Computed values

| compound | symmetry | theory | result |
|---|---|---|---|
| CoV | Pm-3m | HSEsol | V/N 11.8 A^3/atom |
| SrMgCu | P4/nmm | r2SCAN meta-GGA | ρ_0λ along c 25.07 10⁻¹⁶ Ω m² |